Computed values

According to rev-vdW-DF2//r²SCAN+rVV10, the reaction O-H* + MoO2Cl2 → O-MoO2Cl* + HCl at a full inhibitor layer of butyl(dimethylamino)dimethylsilane (bound by SiMe2(nBu)(NMe2) + H* → SiC6H15* + C2H7N; 2.1 per nm²), less one molecule per cell, on amorphous SiO2 with 4.1×10¹⁴ OH/cm² (supercell area of 1.45 nm²) (remark: not checked against measurements; one patch of a glass that a learned potential made; the slab has a lower form) has a transition-state energy referenced to the reactants at infinite separation of 0.19 eV, a barrier height measured from the adsorbed state of 0.72 eV, a ΔE, separated reactants → adsorbed products of -0.31 eV and an energy of the separated products relative to the separated reactants of 0.03 eV.
According to ωB97M-V//PBE0-D3(BJ), the gas-phase reaction [ZnMeBr]2 → 2 ZnMeBr (remark: not checked against measurements) has a ΔH_298K of dissociation of 58.8 kJ/mol, a Gibbs free energy of reaction at 298 K and 1 bar of 25 kJ/mol, a Gibbs free energy of reaction at 500 K and 1 bar of -2 kJ/mol and a Gibbs free energy of reaction at 700 K and 1 bar of -29 kJ/mol.
At the transition-state theory on r²SCAN+rVV10 level, the reaction Ta(NMe2)5 → Ta(NMe2)4* + NMe2* (Ta(NMe2)5 = pentakis(dimethylamido)tantalum) on bare Ru(0001) (1.01 nm² cell, gas at 10 Pa) (remark: this method missed its lab check on sticking probabilities; crowded by its periodic images) shows an Arrhenius activation energy of the reaction from the adsorbed state at 250 °C of 0.06 eV, a log10 of the prefactor of the reaction from the adsorbed state in s⁻¹ at 250 °C of 12.6, a decadic logarithm of the rate coefficient in s⁻¹ for reaction out of the adsorbed state at 250 °C of 12.0, a log10 of the backward rate constant (s⁻¹) at 250 °C of 2.1 and a log10 of the reactive sticking probability at 250 °C of 0.0.
According to r²SCAN, Sn in the Mo Σ17 (530)[001] symmetric tilt GB (bcc) (solute at the Mo site with the most free volume, 1 atom per 0.87 nm²) (remark: this method missed its lab check) has an E_seg vs. substitutional solute in bulk Mo (E_seg < 0: segregation favored) of -0.76 eV.
According to ωB97M-V//ωB97X-D3(BJ), the Ir(CO)2(NO)⁺ + CO dissociation channel of isolated Ir(CO)3(NO)⁺ (remark: not checked against measurements; far from the other functionals) has a dissociation energy D_0 of 1.81 eV.
According to r²SCAN, interfacial Al in the Rh(111)/Ti-TiN(111) coincidence interface (Ti-terminated TiN) (1.00 nm² of interface per solute atom, surface cell ratio 16:13, relative rotation 13.9°, residual TiN strain -0.4% / -0.4%) (remark: this method missed its lab check; an idealized interface, with no sites tried inside the TiN; the conductor would break within itself first) has a free-surface minus interface segregation energy per solute atom (Rice-Wang, negative = embrittling), with the solute on the Rh fracture surface of -0.33 eV and a change in the Griffith work of interfacial separation due to the solute (solute on the Rh fracture surface) of -0.05 J/m².
According to RPBE//rev-vdW-DF2, dissociation of adsorbed SiF3I into SiF2I* and F* on Si-terminated NbSi2(10-12) (remark: not checked against measurements) has a reaction energy relative to isolated adsorbed species, without coadsorbate interactions of -0.34 eV.
According to a collision-limit estimate on r²SCAN-D4//PBE0-D3(BJ), the gas-phase reaction AsBr2 → AsBr + Br (remark: not checked against measurements) has an upper-bound log10 k(p→∞) at 200 °C, with k in s⁻¹ of -13.2, an upper-bound log10 k(p→∞) at 300 °C, with k in s⁻¹ of -8.2 and an upper-bound log10 k(p→∞) at 400 °C, with k in s⁻¹ of -4.7.
According to r²SCAN + T-matrix and Boltzmann transport, the point defect Fe_C in 4H-SiC (4H, Fe_C(k), q = +2, 2 unpaired spins, relaxed off-center, no phonon–carrier scattering, n_def = 1×10²⁰ cm⁻³) (remark: this method missed its lab check on dopants that give free carriers; the defect's scattering is probably a little low; leaves out scattering by the defect's spin or reorientation; may not be converged in the phonon mesh) has a phonon thermal conductivity normal to the c-axis at 300 K of 163 W m⁻¹ K⁻¹ and a lattice contribution to the thermal conductivity in the c direction at 300 K of 146 W m⁻¹ K⁻¹.
At the ωB97M(2)//PBE0-D3(BJ) level, the gas-phase reaction CH3CH(OH)CH2NCH2 → CH2CHCH2NCH2 + H2O (remark: not checked against measurements) shows an enthalpy change for the reaction at 298 K of 71.2 kJ/mol.
According to r²SCAN, Hf0.5Zr0.5O2 in the tetragonal P42/nmc structure with Al replacing 6.25% of the cations, charge-balanced by vacancies on 1.56% of the O sites (fully relaxed Hf15Zr15Al2O63 supercell, one special quasi-random structure) (remark: not checked against measurements; the tetragonal cell has distorted in this method) has a smallest pseudocubic lattice constant of 5.070 Å, an intermediate pseudocubic lattice parameter of 5.071 Å and a maximum pseudocubic lattice parameter of 5.223 Å.
According to transition-state theory on HSE06-D3(BJ)//r²SCAN+rVV10, the reaction C5H13O2Si* + H2O → C5H14O3Si + H* at a full inhibitor layer of trimethoxy(propyl)silane (bound by Si(nPr)(OMe)3 + H* → SiC5H13O2* + CH4O; 1.6 per nm²) on amorphous Ta2O5 with 4.7×10¹⁴ OH/cm² (at a gas pressure of 10 Pa, in a 1.27 nm² simulation cell) (remark: r2SCAN+rVV10 missed its lab check on layers' densities and losses; one patch of a glass that a learned potential made; other bonds change too; the loss may only thin the layer; the slab has a lower form; with estimated vibrations) has a log10(r_net / s⁻¹) per site at 150 °C, competing reactions neglected of -24.2, a log10(r_net / s⁻¹) per site at 250 °C, competing reactions neglected of -19.4, a log10(r_net / s⁻¹) per site at 350 °C, competing reactions neglected of -16.2 and a log10(r_net / s⁻¹) per site at 450 °C, competing reactions neglected of -13.8.
According to RPBE ΔSCF on r²SCAN+rVV10 geometries, an O atom (in OH; bonded to H, and to 2 Ir of the surface) of the adsorbed product of the step H2O → OH* + H* (H2O dissociates at a bond to H) on bare Ir(111) (coverage 0.98 per nm²) (remark: not checked against measurements; the product may have lower forms) has a shift in O 1s core ionisation energy (binding energy plus adsorbate-free surface work function) relative to oxygen attached to 2 H in H2O gas of -3.84 eV.
At the scalar-relativistic ωB97M-V level, a single gas-phase pair of neutral Ca and Lu atoms (lowest state found, head-on (180° c.m. scattering), c.m. energies) (remark: not checked against measurements) shows a distance of closest approach at 1 eV of 2.538 Å, a distance of closest approach at 3 eV of 2.135 Å, a distance of closest approach at 10 eV of 1.722 Å, a distance of closest approach at 30 eV of 1.399 Å, a distance of closest approach at 100 eV of 1.081 Å and a distance of closest approach at 300 eV of 0.835 Å.
According to ωB97M-V//ωB97X-D3(BJ), the gas-phase dissociative ionization e⁻ + RuMe3 → RuMe2 + CH3⁺ + 2 e⁻ (remark: not checked against measurements) has a thermochemical reaction threshold ΔE(0 K) of 12.14 eV.
According to r²SCAN, Sb on Ga's site in wurtzite GaN (space group P63mc) (net spin 0 μB at charge +2 and 1 μB at charge +1) (remark: this method missed its lab check) has an ε(+1/+2) − Ev of 1.93 eV and an Ec − ε(+1/+2) of 0.43 eV.